DFT results

Formula; Symmetry; System; Theory; Remark; Energy of substitution [eV]
zinc-blende SiGe; F-43m; Na substituting for Si, 1 in 27; r2SCAN+rVV10; doubtful; 2.68
Nb3S5; P1; zirconium dopant on a niobium site (Zr_{Nb}) (site 3 of 6), 1 in 12; r2SCAN; -; -0.79
hexagonal VB2; -; sulfur dopant on a boron site (S_{B}), 1 in 16; PET-OMAD-S (machine-learned potential); -; 4.79
YSc2Al; P4mm; Pb substituting for Al, 1 in 8; r2SCAN+rVV10; -; -0.08
CsMnF4; P4/n; cadmium dopant on a manganese site (Cd_{Mn}), 1 in 4; TM; doubtful: it includes the strain energy of another functional's geometry; 1.86
Cs2Te3; Immm; antimony dopant on a tellurium site (Sb_{Te}) (4-fold site), 1 in 21; HSE06; doubtful: the cells may differ in a second way, such as a distortion that only some of them made, so their differences needn't come from the stated change; 0.36
PbZn3S4; P-43m; aluminum dopant on a zinc site (Al_{Zn}), 1 in 12; r2SCAN+rVV10; -; 0.59
Ba3Pt3Ga; P-1; strontium dopant on a barium site (Sr_{Ba}) (next to 2 Ga and 6 Pt), 1 in 12; r2SCAN; -; -0.08
Li2PbF6; R3; nickel dopant on a lithium site (Ni_{Li}) (site 1 of 2), 1 in 8; HSE06; doubtful: it includes the strain energy of another functional's geometry; 2.11
Ag3VTe4; Pmn2_1; iodine dopant on a tellurium site (I_{Te}) (site 3 of 3), 1 in 16; BEEF-vdW; doubtful: it includes the strain energy of another functional's geometry; -0.38
MgPbBr4; P2/m; antimony dopant on a lead site (Sb_{Pb}), 1 in 4; r2SCAN+D3(BJ); -; 2.57
AuCu3-type UIn3; -; gallium dopant on an indium site (Ga_{In}), 1 in 24; rVV10; doubtful: it includes the strain energy of another functional's geometry; -0.09
Au2In2SnSb; P-4m2; Ge substituting for Sb, 1 in 4; PBEsol; -; 0.08
Sr2CuO2ClBr; I4mm; potassium dopant on a strontium site (K_{Sr}) (site 1 of 2), 1 in 10; r2SCAN+SOC; -; 3.34
MAX-phase Cr2AlC; -; tantalum dopant on a chromium site (Ta_{Cr}), 1 in 16; r2SCAN; doubtful: the cells may be in different spin or electronic states, so their differences needn't come from the stated change; -1.62
W2TiSi2C5; P3m1; aluminum dopant on a silicon site (Al_{Si}) (site 2 of 2), 1 in 8; r2SCAN+SOC; doubtful: it includes the strain energy of another functional's geometry; -0.34
Hg2SnSiAs4; I-4; aluminum dopant on a mercury site (Al_{Hg}) (site 2 of 2), 1 in 8; PET-OMAD-S (machine-learned potential); -; -0.48
Ti2CoGa; P4/mmm; nickel dopant on a cobalt site (Ni_{Co}), 1 in 8; r2SCAN; -; -0.22
Y2Ir3PtSi4; C222; Sn substituting for Si (site 3 of 3), 1 in 12; SevenNet-l3i5 (machine-learned potential); -; 1.17
Ba2Ag5BiS6; C2/m; selenium dopant on a sulfur site (Se_{S}) (next to 1 Ag, 3 Ba and 2 Bi), 1 in 18; HSE06; doubtful: it includes the strain energy of another functional's geometry; 0.03
Pt4SSe5Te2; P3m1; arsenic dopant on a selenium site (As_{Se}) (site 1 of 5), 1 in 15; rev-vdW-DF2; doubtful: it includes the strain energy of another functional's geometry; 0.15
BaAuGe; P2_13; arsenic dopant on a germanium site (As_{Ge}), 1 in 8; HSE06; -; -0.70
Mg2Au3Bi; P4/mmm; arsenic dopant on a bismuth site (As_{Bi}), 1 in 4; MS1; doubtful: it includes the strain energy of another functional's geometry; 0.51
Au2Cu; I4/mmm; nickel dopant on a gold site (Ni_{Au}), 1 in 18; MACE-MPA-0 (machine-learned potential); -; 0.42